Task: estimate the r2SCAN+rVV10 result for a free-standing (101) film of 6 cation layers cut from rutile (P42/mnm) GeO2 (2×1 cell, with 2 HF taken up on each face per 46 Å² cell) (remark: not checked against measurements).
Answer: mean bond length of OH bound to 2 cations (at the surface) 1.93 Å and mean Bader charge of OH bound to 2 cations (at the surface) -0.59 e